r2SCAN+rVV10 predicts that Li2ThCl8 (No. 12) has a mean Bader charge (Li) of 0.90 e, a mean Bader charge (Th) of 2.62 e and a mean Bader charge (Cl) of -0.55 e.

r2SCAN meta-GGA predicts that SrMg (No. 12) has a reflectance (450 nm) of 59 %, a reflectance (550 nm) of 62 %, a reflectance (633 nm) of 70 % and a reflectance (650 nm) of 70 %.

r2SCAN meta-GGA gives YNi4Cu8 (I4/mmm) a nearest neighbours (Ni–Ni) of 2.38 Å, a nearest neighbours (Ni–Cu) of 2.39 Å, a nearest neighbours (Cu–Cu) of 2.44 Å and a nearest neighbours (Y–Cu) of 2.91 Å.

r2SCAN meta-GGA gives Sr3CuAu (No. 12) a states at Fermi level with spin-orbit coupling of 0.69 per eV per atom.

r2SCAN meta-GGA gives ZrNiRhZn (No. 216) an interband ε2 (3 eV) of 17 and an interband ε2 (5 eV) of 9.8.

r2SCAN meta-GGA predicts that Na3Mg2F7 (No. 139) has a distance to the next valence band of 0.00 eV.

HSE06 hybrid DFT gives LiUBr4 (C2/m) a calculated least direct gap of 2.21 eV.

r2SCAN+rVV10 shifted to the HSE06 gap gives MgAl2Cl8 (C2/c) a refractive index at long wavelengths of 1.67, an electronic permittivity of 2.79, a refractive index at 589 nm of 1.69, a birefringence at long wavelengths of 0.016, a birefringence at 589 nm of 0.018 and a Abbe number of 51.

r2SCAN meta-GGA gives Ba4MgPu3O12 (No. 12) an energy above hull of 19 meV/atom, a cohesive energy of 5.85 eV/atom, a density of 7.82 g/cm³ and a formation energy with spin-orbit coupling of -3.215 eV/atom.

r2SCAN meta-GGA gives Zr3SnN (No. 63) a mean interband ε2 from 800 to 2500 nm of 31.

r2SCAN meta-GGA gives Gd3Y5O12 (No. 1) a mean Bader charge (Gd) of 2.12 e, a mean Bader charge (Y) of 2.21 e and a mean Bader charge (O) of -1.45 e.

r2SCAN meta-GGA gives YAgZn4 (No. 191) a states at the Fermi level of 0.42 per eV per atom.

r2SCAN meta-GGA gives K3TaO4 (No. 121) a hole mass (in the ab plane) of 20 m_e and a hole mass (along c) of 6.0 m_e.

HSE06 hybrid DFT predicts that SrNiF5 (P212121) has a calculated band gap of 3.1 eV.

r2SCAN meta-GGA gives the 155Gd Mössbauer effect in GdCoB4 (No. 55) an isomer shift against a source in SmPd3 (Gd) of 0.49 mm/s, a quadrupole coupling (Gd) of -1.14 mm/s, a field gradient Vzz (Gd) of -2.59 ×10²¹ V/m² and a field gradient's asymmetry (Gd) of 0.05.

r2SCAN+rVV10 gives BaIrGeBi (P4/nmm) a unscreened plasma energy of free electrons of 5.34 eV, a least unscreened plasma energy over polarisations of 0.67 eV, a lowest plasmon of 11.67 eV, a plasmonic quality −ε1/ε2 at 633 nm of 0.37, a sunlight absorbed by an opaque piece of 44 % and a daylight through a 10 nm film of 38 %.

r2SCAN+U+rVV10 gives Pb3MnBr6Cl2 (No. 12) a mean Bader basin volume (Pb) of 25.1 Å³, a mean Bader basin volume (Mn) of 12.5 Å³, a mean Bader basin volume (Br) of 38.1 Å³ and a mean Bader basin volume (Cl) of 34.6 Å³.

HSE06 hybrid DFT gives SrCa2WO6 (No. 148) a calculated band gap of 4.8 eV.

r2SCAN meta-GGA predicts that La3Ag2Al9 (Immm) has a width of hyperbolic range of 0.00 eV and a mean interband ε2 from 800 to 2500 nm of 39.

r2SCAN meta-GGA gives CaPt2 (No. 194) a calculated band gap of 0.0 eV.

r2SCAN+U+rVV10 predicts that Rb2KCrBr6 (No. 14) has a magnetisation of 0.11 T.

r2SCAN meta-GGA predicts that Cs2NaScH6 (No. 225) has a field gradient Vzz (Cs) of 0.00 ×10²¹ V/m², a field gradient Vzz (Na) of 0.00 ×10²¹ V/m², a field gradient Vzz (Sc) of 0.00 ×10²¹ V/m², a field gradient Vzz (H) of 0.41 ×10²¹ V/m², a field gradient's asymmetry (H) of 0.00 and a quadrupole coupling size (H) of 0.028 MHz.

r2SCAN meta-GGA predicts that PbY2O5 (Pbam) has a hole mass (along a) of 2.9 m_e, a hole mass (along b) of 3.6 m_e and a hole mass (along c) of 3.7 m_e.

r2SCAN meta-GGA predicts that VWCr3 (No. 63) has an elastic constant (C11) of 308 GPa, an elastic constant (C12) of 63.7 GPa, an elastic constant (C13) of 125 GPa, an elastic constant (C22) of 356 GPa, an elastic constant (C23) of 64.6 GPa and an elastic constant (C33) of 309 GPa.